Computed values

HSE06 ΔSCF on r2SCAN geometries run on rhombohedral lanthanum aluminate, Sb_Al, charge 0, atom: Sb with 6 O at 2.08 to 2.18 Å, part of the defect (remark: such values missed their lab check, which had only other elements) finished: Sb 3d BE shift referenced to the antimony-on-aluminum defect with charge +2 = -1.88 eV
HSE06 ΔSCF on r2SCAN geometries run on gallium antimonide-I, Sb_Ga, charge +2, atom: Sb with 4 Sb at 2.85 Å, part of the defect (remark: such values missed their lab check, which had only other elements; one k-point can split like atoms by about 0.3 eV) finished: E_B(Sb 3d) − E_B(Sb 3d, perfect crystal) = 1.65 eV